Calculated properties

| crystal | symmetry | case | functional | remark | result |
|---|---|---|---|---|---|
| hcp aluminium | No. 194 | Cu_Al, 1 out of 36 | PBEsol | doubtful | DOS near EF (about ±0.4 eV) 0.379 states/eV per atom |
| Ca2Pt4SnZn3 | No. 115 | In_Zn (5-fold site), 1 out of 12 | r2SCAN | - | DOS near EF (about ±0.4 eV) 0.343 states/eV per atom |
| PtAu4 | I4/m | neutral Au vacancy, 30-atom cell | PBEsol | - | DOS near EF (about ±0.4 eV) 0.387 states/eV per atom |
| Ca5Cu2Cd | Fmmm | Al substituting for Cd, 1 in 4 | PBEsol | - | DOS near EF (about ±0.4 eV) 0.706 states/eV per atom |
| F6Fr2Hg | No. 225 | neutral Hg_i, supercell of 36 atoms | PBEsol | doubtful: the average over energy may be far from the value at the Fermi level itself, and can even change the other way | DOS near EF (about ±0.4 eV) 0.481 states/eV per atom |
| BaO8V3 | No. 148 | - | AM05 | - | DOS near EF (about ±0.4 eV) 0.343 states/eV per atom; spin polarisation in the vicinity of the Fermi level 87.89 %; maximum atom-resolved spin moment 0.820 μ_B |
| Cu2In2Mg3 | No. 10 | - | PBEsol | - | DOS near EF (about ±0.4 eV) 0.334 states/eV per atom |
| Ba2Ge6Sr | No. 71 | Ta_Sr, 1 out of 4 | r2SCAN | - | DOS near EF (about ±0.4 eV) 0.254 states/eV per atom |
| Au3PdZr2 | No. 99 | neutral Zr_Au (next to 5 Au and 5 Zr), supercell of 24 atoms | r2SCAN-L | - | DOS near EF (about ±0.4 eV) 0.672 states/eV per atom |
| Cu3MgZn2 | No. 194 | - | optPBE-vdW | - | DOS near EF (about ±0.4 eV) 0.250 states/eV per atom |
| Ru3Ta5 | No. 123 | Sc_Ta (site 3 of 3), 1 out of 20 | r2SCAN | - | DOS near EF (about ±0.4 eV) 0.830 states/eV per atom |
| Ag4Pd5Pt | No. 123 | neutral Pt_Ag (site 2 of 2), supercell of 40 atoms | PBEsol | - | DOS near EF (about ±0.4 eV) 0.912 states/eV per atom |